formula, symmetry, case, functional, remark, result
Fr2K2OBr2, I4/mmm, -, GGA-PBEsol, doubtful, "relative permittivity εr (electronic contribution, averaged over directions) 3.197; direction-averaged n(0) 1.788"
BeZnSe2, Cm, -, SG4, -, "relative permittivity εr (electronic contribution, averaged over directions) 6.744; direction-averaged n(0) 2.597"
ScIn2GaN4, C2/m, "+3% (010) biaxial strain, out-of-plane dimension fixed", r²SCAN, doubtful, "relative permittivity εr (electronic contribution, averaged over directions) 9.316; direction-averaged n(0) 3.052"
Pb3HgSeTe3, Amm2, -, HLE16, doubtful, "relative permittivity εr (electronic contribution, averaged over directions) 12.82; direction-averaged n(0) 3.580"
KAu2PSe4, I222, -, GGA-PBEsol, doubtful, "relative permittivity εr (electronic contribution, averaged over directions) 7.915; direction-averaged n(0) 2.813"
CaP2N4, Cc, -, r²SCAN, -, "relative permittivity εr (electronic contribution, averaged over directions) 4.168; direction-averaged n(0) 2.042"
Mg2WO5, Cmcm, -, r²SCAN, -, "relative permittivity εr (electronic contribution, averaged over directions) 3.857; direction-averaged n(0) 1.964"
FrCsAgInCl6, F-43m, -, r²SCAN+D3(BJ), -, "relative permittivity εr (electronic contribution, averaged over directions) 3.456; direction-averaged n(0) 1.859; double refraction (ne − no) 0.000"
FrTl2NbS4, I-42m, -1.6% uniaxial strain along [110], r²SCAN+D3(BJ)-ATM, -, "relative permittivity εr (electronic contribution, averaged over directions) 5.045; direction-averaged n(0) 2.246"
Ga7P5As2, R3m, -, GGA-PBEsol, doubtful, "relative permittivity εr (electronic contribution, averaged over directions) 11.41; direction-averaged n(0) 3.378"
cesium orthovanadate, I-42m, -, GGA-PBEsol, -, "relative permittivity εr (electronic contribution, averaged over directions) 3.056; direction-averaged n(0) 1.748; double refraction (ne − no) 0.003"
RaO2, C2/m, -, GGA-PBEsol, -, "relative permittivity εr (electronic contribution, averaged over directions) 3.665; direction-averaged n(0) 1.915"
CaHOAt, C2/m, -, r²SCAN+D3(BJ), -, "relative permittivity εr (electronic contribution, averaged over directions) 3.791; direction-averaged n(0) 1.947"
AgNaSn2Cl6, R3, -, SG4, doubtful, "relative permittivity εr (electronic contribution, averaged over directions) 3.552; direction-averaged n(0) 1.885; double refraction (ne − no) -0.043"
B3 beryllium sulphide, -, at 1.5 GPa, GGA-PBEsol, -, "relative permittivity εr (electronic contribution, averaged over directions) 5.411; direction-averaged n(0) 2.326; double refraction (ne − no) 0.000"
CsCdAs, C2/m, -, GGA-PBEsol, doubtful, "relative permittivity εr (electronic contribution, averaged over directions) 8.642; direction-averaged n(0) 2.940"
BaSiP2O8, C2/m, uniaxial strain ∥ [010]: -1%, AK13, -, "relative permittivity εr (electronic contribution, averaged over directions) 2.607; direction-averaged n(0) 1.615"
SrGaAlS4, P4/nbm, -, HLE16, -, "relative permittivity εr (electronic contribution, averaged over directions) 3.964; direction-averaged n(0) 1.991; double refraction (ne − no) 0.174"
La3BiO6, R-3, -, r²SCAN+D3(BJ)-ATM, -, "relative permittivity εr (electronic contribution, averaged over directions) 4.501; direction-averaged n(0) 2.122; double refraction (ne − no) -0.048"
NaBaSrO6I, F-43m, -, GGA-PBEsol, -, "relative permittivity εr (electronic contribution, averaged over directions) 3.592; direction-averaged n(0) 1.895; double refraction (ne − no) 0.000"
Al4GeO8, C2/m, -, r²SCAN+D3(BJ), -, "relative permittivity εr (electronic contribution, averaged over directions) 3.027; direction-averaged n(0) 1.740"
Sr4OSe3, R-3m, -, GGA-PBEsol, "doubtful: differences from other cells or methods may come from unequal k-meshes, smearings or other settings", "relative permittivity εr (electronic contribution, averaged over directions) 5.290"
Ba4Tl3InBi4, Cm, -, r²SCAN+D4, doubtful, "relative permittivity εr (electronic contribution, averaged over directions) 14.12; direction-averaged n(0) 3.757"
SrScInO4, Cmc21, -, GGA-PBEsol, -, "relative permittivity εr (electronic contribution, averaged over directions) 4.614; direction-averaged n(0) 2.148"
SnZrI5Cl, P1, -, r²SCAN, -, "relative permittivity εr (electronic contribution, averaged over directions) 6.140; direction-averaged n(0) 2.478"
Sr3CaSO3, Pm-3m, -, GGA-PBEsol, -, "relative permittivity εr (electronic contribution, averaged over directions) 4.340; direction-averaged n(0) 2.083; double refraction (ne − no) 0.000"
CdSnGeZnO4, Pm, -, GGA-PBEsol, doubtful, "relative permittivity εr (electronic contribution, averaged over directions) 10.56; direction-averaged n(0) 3.250"
Rb2PdAsP, P21/m, -, GGA-PBEsol, doubtful, "relative permittivity εr (electronic contribution, averaged over directions) 7.622; direction-averaged n(0) 2.761"
BaSrAuAs, F-43m, -, EV93, doubtful, "relative permittivity εr (electronic contribution, averaged over directions) 17.55; direction-averaged n(0) 4.189"
Ga7P3As4, R3m, -, GGA-PBEsol, doubtful, "relative permittivity εr (electronic contribution, averaged over directions) 12.34; mean phonon thermal conductivity κph at a temperature of 300 K 27.62 W m⁻¹ K⁻¹; basal-plane (⊥ c) lattice thermal conductivity at T = 300 K 31.19 W m⁻¹ K⁻¹; c-axis lattice thermal conductivity at 300 K 20.47 W m⁻¹ K⁻¹; isotopically pure lattice thermal conductivity κ_pure at 300 K, averaged over x, y and z 28.30 W m⁻¹ K⁻¹; direction-averaged n(0) 3.512"
AgCdCl3, C2/m, -, GGA-PBEsol, -, "relative permittivity εr (electronic contribution, averaged over directions) 3.988; direction-averaged n(0) 1.997"
SrCaYAgSe4, P2/m, "+1.6% (001) biaxial strain, out-of-plane dimension fixed", GGA-PBEsol, doubtful, "relative permittivity εr (electronic contribution, averaged over directions) 7.188; direction-averaged n(0) 2.681"